Computed values

Task: estimate the mBEEF result for Cs2AgAuCl2Br4 (space group I4/mmm).
Answer: mean electron effective mass 0.55 electron masses

Q: What does LDA give for the Ba3MgGe2(010) surface (space group No. 72) (7.7 Å film)?
A: The ionization potential is 1.0 eV.

Q: What does HSE06 give for a neutral As-on-Sb antisite (site 2 of 3) in Al5As2Sb3 (space group R3m) (40-atom cell)?
A: The calculated widest gap near the Fermi level is 1.287 eV and the calculated gap between filled and empty levels is 1.287 eV.

Task: estimate the HSE06+D3(BJ) result for the neutral point defect V_Hg (4-fold site) in Hg2TeBr3 (space group No. 14) (24-atom cell, from the pure elements) (remark: doubtful: it includes the strain energy of another functional's geometry).
Answer: formation energy 1.9 eV